First-principles data

According to PBEsol, a neutral lead-on-barium antisite (Pb_Ba) in Ba2ZrPbO6 in Fm-3m (40-atom cell) has a calculated largest gap near E_F of 2.335 eV and a calculated HOMO-LUMO gap of 2.335 eV.
At the PBEsol level, NbMo2 (100) in Fmmm (6.3 Å film) shows a surface energy σ of 3.53 J/m².
At the PBEsol level, Ba2BiSbO4Cl2 in Amm2 shows a bulk modulus K of 45 GPa.
At the SevenNet-l3i5+D3(BJ) (machine-learned potential) level, the neutral fluorine interstitial (F_i) in HfSiC2 in R3m (28-atom cell, from the pure elements) shows a formation energy E_f of -2.15 eV.